NaAg2PS4 (space group I-42m) by GGA-PBEsol => calculated largest spacing between adjacent energy levels near the Fermi level 1.482 eV, calculated highest occupied to lowest unoccupied eigenvalue gap 1.482 eV
ZrCu2Si2(100) (space group I4/mmm), 5.6-Å-thick slab by GGA-PBEsol => workfunction 4.59 eV
HfNAt (space group Pmmn) by r²SCAN+D3(BJ) => average volume per atom 24.9 Å3/atom
ordered Ba0.0625Sr0.9375 (space group P4/mmm), point defect v_{Sr}^{0} (site 6 of 7), cell size N_atoms = 32 by r²SCAN => DOS within ~0.4 eV of EF 1.276 states/eV per atom
BeSiSb2 (space group I-42d) by LAK (remark: doubtful: it includes the strain energy of another functional's geometry) => enthalpy of formation 0.07 eV atom⁻¹
CuPN2 (space group I-42d), point defect B_{P}, 1 of 8 replaced by r²SCAN => substitution energy 0.01 eV
SrMgGa4(11-20) (space group P-6m2), 4.4-Å-thick slab by vdW-DF3-opt2 (remark: doubtful: it includes the strain energy of another functional's geometry) => surface energy 0.80 J/m^2
Sr3Pd3Si (space group P-1), point defect v_{Pd}^{0} (next to 3 Si), cell size N_atoms = 28 by r²SCAN => DOS within ~0.4 eV of EF 0.469 states/eV per atom
BeAl2SiN4 (space group I-42m), point defect Pb_{Al}, 1 of 16 replaced by OFR2 => cell spin magnetic moment 0.999 μB, largest local magnetic moment (spin contribution) 0.153 μB
In5GaP5As (space group P3m1), point defect Ge_{P} (site 4 of 5), 1 of 20 replaced by r²SCAN => a-axis length 4.146 Å, c 20.46 Å, average distance from the dopant site to its 4 nearest neighbors 2.587 Å, relative variation of the volume per atom 0.438 %
Pb3Sn2STe4 (space group R3m) by DFT-LDA (remark: doubtful: it includes the strain energy of another functional's geometry) => enthalpy of formation -0.39 eV atom⁻¹
SrAg2Si2 (space group I4/mmm), point defect La_{Sr}, 1 of 5 replaced by r²SCAN => a-axis length 4.368 Å, c 10.54 Å, average distance from the dopant site to its 16 nearest neighbors 3.354 Å, relative variation of the volume per atom -0.465 %
Ge2Si3 (space group C2/c), (001) surface, 15.5 Å film, hydrogen-capped by HSE => calculated lowest direct bandgap 1.880 eV
ordered Al0.75Ga0.25Te0.25Se0.25S0.5 (space group Pm) by r²SCAN => hole eff. mass (directional harmonic avg.) 1.019 m₀, G_Hill 17.54 GPa, modulus of elasticity (Hill average) 45.85 GPa, maximum zone-centre phonon frequency ω_max of the modelled cell 453.9 cm⁻¹, νH 0.307, polycrystalline longitudinal elastic wave velocity vl 4.345 km s⁻¹
Sb4S3Te3 (space group P2/m), sheet, 2 layers by r²SCAN+D3(BJ) => ionization potential (IP) 5.00 eV
Ir5Pt (space group Cmmm), (010) surface, 5.8 Å film by HSEsol => workfunction 5.74 eV